HSE06 gives Nb2TiSiC4 [P3m1] (+4.5% shear strain between [1-100] and [0001]) (remark: doubtful: the k-mesh, or the interpolation on it, may be too coarse) a density of states N(E) averaged over approximately EF ± 0.2 eV of 0.304 states/eV per atom.